formula & space group & system & method & result & measured \\
\hline
VSn3SSe7 & P3m1 & - & rVV10 & volume 25.1 A^3/atom & - \\
tetragonal rutile stannic oxide & - & +1.5% biaxial strain in the (100) plane & B3LYP & calculated electronic band gap 3.00 eV & unstrained SnO2 (rutile, P42/mnm): band gap = 3.6 eV (direct, low temperature) \\
tetragonal V$_{2}$RbS$_{2}$O & P4/mmm, tetragonal & on the lattice of CsV2S2O & r²SCAN+D3(BJ)-ATM & density of electronic states g(E) within roughly 0.4 eV on either side of the Fermi level 0.298 states/eV per atom; maximum spin magnetic moment on a single atom 1.731 Bohr magnetons & - \\
hexagonal Al$_{6}$MnGe$_{2}$ & P$\bar{6}$2m, hexagonal & - & DFT (LDA) & heat of formation -0.10 eV/atom & - \\